Calculated properties

GGA-PBE predicts that the (11-20) face of trigonal VGaGe2 (space group P3m1, No. 156) (thickness t = 8.2 Å) (remark: doubtful: it includes the strain energy of another functional's geometry) has a surface energy per unit area of 0.29 J/m^2.
PET-OMat-S (machine-learned potential) gives the (0001) surface of hexagonal WSi2 (space group P6422) (11.1 Å film) a surface energy per unit area of 1.62 J/m^2.
PBE+D3(BJ) gives the (010) surface of Ga2AlP3 (space group Imm2) (5.8 Å film) (remark: doubtful: it includes the strain energy of another functional's geometry) a surface energy per unit area of 1.03 J/m^2.
GGA-PBE predicts that the (10-10) face of delta′-NbN (space group P6_3/mmc, No. 194) (thickness t = 5.1 Å) (remark: doubtful: it includes the strain energy of another functional's geometry) has a surface energy per unit area of 2.06 J/m^2.
r²SCAN predicts that the (100) face of orthorhombic PtRu3 (space group Imm2, No. 44) (thickness t = 6.8 Å) (remark: doubtful: it includes the strain energy of another functional's geometry) has a surface energy per unit area of 3.04 J/m^2.
SevenNet-0 (machine-learned potential) predicts that the (110) face of tetragonal AlCuTe2 (space group I-42d, No. 122) (thickness t = 8.6 Å) has a surface energy per unit area of 0.31 J/m^2.
GGA-PBE gives the (110) face of tetragonal WGe2 (space group I4/mmm, No. 139) (thickness t = 4.7 Å) (remark: doubtful: it includes the strain energy of another functional's geometry) a surface energy per unit area of 1.53 J/m^2.
GGA-PBEsol gives the (11-20) surface of Al5P3N2 (space group R3m) (3.6 Å film) (remark: doubtful: it includes the strain energy of another functional's geometry) a surface energy per unit area of 0.54 J/m^2.
DFT-LDA gives the (11-20) face of rhombohedral InScY2N4 (space group R3m, No. 160) (thickness t = 5.0 Å) (remark: doubtful: it includes the strain energy of another functional's geometry) a surface energy per unit area of 2.68 J/m^2.
GGA-PBE predicts that the (11-20) face of nickeline (NiAs) (thickness t = 7.3 Å) has a surface energy per unit area of 0.89 J/m^2.
PBE+D3(BJ) gives the (001) face of ferruccite (NaBF4) (space group Cmcm, No. 63) (thickness t = 13.8 Å) (remark: doubtful: it includes the strain energy of another functional's geometry) a surface energy per unit area of 0.22 J/m^2.
r²SCAN predicts that the (110) face of cubic SbNa3 (thickness t = 5.3 Å) has a surface energy per unit area of 0.37 J/m^2.
MACE-MPA-0 (machine-learned potential) gives the (11-20) surface of Ni3N (space group P6322) (9.2 Å film) a surface energy per unit area of 2.12 J/m^2.
DFT-LDA gives the (001) face of VO2(R) (thickness t = 4.1 Å) a surface energy per unit area of 1.91 J/m^2.
GGA-PBE gives the (100) surface of W3Ge2Si4 (space group C2/m) (8.0 Å film) a surface energy per unit area of 2.00 J/m^2.
GGA-PBE predicts that the (111) face of cubic LuMg3 (space group Pm-3m, No. 221) (thickness t = 5.2 Å) (remark: doubtful: it includes the strain energy of another functional's geometry) has a surface energy per unit area of 0.81 J/m^2.